Computed values

RbBe2P3O10 (C2/c, monoclinic), N on the O site, 8f site at (0.05, 0.27, 0.65), most favorable growth conditions for the defect by r2SCAN with HSE06 band edges => formation energy with Fermi level in mid gap 1.09 eV